First-principles data

RPBE run on O_i at the (10-12) twin boundary in WC-type TaN, one impurity atom per 0.69 nm² (remark: not checked against measurements) finished: lowest segregation energy relative to an interstitial site in bulk TaN (negative = favored) = -3.02 eV